Formula  Case  Theory  Remark  Result
single Ga atom on freestanding pristine monolayer 1H-NbS2  -  r2SCAN+rVV10 on rev-vdW-DF2 geometries  not checked against measurements; noisy, as this method makes the sheet falsely magnetic  penetration barrier through the sheet from the landing site 4.32 eV
pristine Ru(0001)  C atom (in C2H5S; bonded to 2 H, C and S) of the adsorbed product of the step EtSH → SEt* + H* (EtSH dissociates at a bond to H), coverage 0.99 per nm²  PBEsol ΔSCF on r2SCAN+rVV10 geometries  its lab check passed, but had no case like this; the product may have lower forms  carbon 1s electron binding energy below the Fermi level after calibration against a single experimental peak 284.94 eV
gaseous bis(cyclopentadienyl)dihydridotungsten (WCp2H2)  C atom (bonded to H, 2 C and W; one of 10 alike), isolated molecule  r2SCAN+rVV10  -  bonded C–H distance 1.08 angstrom; C–C bond length 1.44 angstrom; bonded C–W distance 2.22 angstrom
reaction Mo(CH2CHCH2)Cp(CO)2* → MoCp(CO)2* + CH2CHCH2* on Mo(110) precovered with 4.6 H per nm²  1.75 nm² cell  optB88-vdW//rev-vdW-DF2  the same calculation in rev-vdW-DF2 missed its lab check on clean surfaces' barriers; only an estimate, as no saddle converged; the clean surface's value is doubtful  ETS(covered) − ETS(clean), both relative to the gas phase 0.08 eV